Computed values

bare (0001)-oriented ruthenium surface, F atom (bonded to 3 Ru of the surface; one of 2 alike) of reacted F2 (split into 2 × F (on Ru)), adsorbate coverage of 0.99 per nm² by RPBE ΔSCF on r2SCAN+rVV10 geometries (remark: its lab check passed, but had no case like this; other products may be lower) -> F 1s core-level binding energy relative to E_F (calibrated against one experimental peak) 683.19 eV